Simulation summary

| formula | space group | theory | volume [Å³/atom] |
|---|---|---|---|
| GaAlO₃ | R3̄ | SevenNet-0+D3(BJ) (machine-learned potential) | 9.3 |